DFT results

Formula & System & Theory & Remark & ⁷⁵As hyperfine principal component A$_1$ (ordered by increasing magnitude) [MHz] & ⁷⁵As hyperfine principal component A$_2$ (ordered by magnitude) [MHz] & ⁷⁵As hyperfine principal component A$_{zz}$ (largest in magnitude) [MHz] \\
\hline
cubic GaAs & $\mathrm{Ti_{i}}$, charge +2, spin 1, about C3v symmetry, nucleus: As with 4 Ga at 2.48 to 2.52 Å and 1 Ti at 2.87 Å, 2.87 Å from the atom with the most spin, mean of 3 alike & HSE06 & the isotropic part lacks core polarization; in a test radical the isotropic part was over 25% off the all-electron value & -4.59 & -9.24 & 25.3 \\